Q: What does r²SCAN give for an O atom (bonded to 1 In and 2 Ga; 1.90 Å from the defect) at an O vacancy holding one H (charge +1; as H on metal; the missing O was bonded to 2 In and 1 Ga; nearest metals Ga at 1.5 Å, In at 2.2 Å, In at 2.7 Å, Ga at 3.5 Å and Ga at 3.6 Å) in non-crystalline InGaZnO4 formed by cooling at 270 kelvin per picosecond (remark: not checked against measurements; a learned potential made the glass; without the cell's charged background, about 0.2 eV higher per unit of positive charge; with the core hole its sign may differ)?
A: The initial-state contribution to the O 1s binding energy shift from the average over O atoms in the defect-free film is 0.17 eV and the defect-induced initial-state shift in the O 1s binding energy of the same atom is 0.07 eV.